AgCl<sub>3</sub>Li<sub>2</sub> (Immm), +2.4% biaxial strain in the (100) plane
functional: DFT-PBEsol
lattice parameter a: 3.591 Å
b lattice parameter: 5.363 Å
cell length c: 11.46 Å
theoretical density: 3.434 g/cm3
mean nearest-neighbor separation: 2.559 Å
minimum first-shell distance around Li: 2.513 Å

TaTi (Cmmm), -2.4% uniaxial strain along [100]
functional: PET-OMAD-S (machine-learned potential)
strain energy per atom: 1.073 meV per atom
axial stress under uniaxial loading (tensile positive): -0.765 GPa

O<sub>9</sub>Sr<sub>3</sub>Ti<sub>2</sub>Zr (P-3m1)
functional: MACE-MPA-0 (machine-learned potential)
ΔE<sub>f</sub>: -3.3 eV atom⁻¹

ordered Si<sub>0.5</sub>Ge<sub>2.5</sub>Sb<sub>4</sub> (Pm)
functional: DFT-PBE
calculated energy gap: 0.0 eV

Sc2Al3In3O12 (R3)
functional: LAK
calculated minimum direct band gap: 4.132 eV

Si<sub>4</sub>TaTi<sub>2</sub>Zr (Pmm2)
functional: DFT-PBE
remark: doubtful: it includes the strain energy of another functional's geometry
ΔE<sub>f</sub>: -0.4 eV atom⁻¹

Ta3VS10 (P4mm), at 2 GPa
functional: DFT-PBE
electronic density of states near the Fermi level (within about 0.4 eV): 0.480 states/eV per atom
electron spin polarization in an energy window around E<sub>F</sub>: 13.39 %

Al<sub>7</sub>Ni (I4/mmm), +2.4% biaxial strain in the (001) plane
functional: DFT-PBEsol
strain perpendicular to the (001) plane: -1.090 %